Calculated properties

Ba4CrTiS8 (Pmc21) | r2SCAN | bulk modulus 36 GPa